## ordered Ga₀.₂₅Sc₀.₇₅N in P-6m2
PBE results
remark: without LO-TO splitting
maximum zone-center phonon frequency (no LO-TO splitting): 630 cm-1

## ordered Ge₀.₁₂₅Si₀.₈₇₅C in Pm
PBEsol results
remark: without LO-TO splitting
maximum zone-center phonon frequency (no LO-TO splitting): 894 cm-1

## ordered LiTa₀.₅Nb₀.₅O₃ in Pmm2
SevenNet-l3i5 (machine-learned potential) results
remark: without LO-TO splitting
maximum zone-center phonon frequency (no LO-TO splitting): 849 cm-1

## lithium cobalt iron germanide (LiCo₃Fe₃Ge₄) in R3m
PET-OMat-S (machine-learned potential) results
remark: without LO-TO splitting
maximum zone-center phonon frequency (no LO-TO splitting): 471 cm-1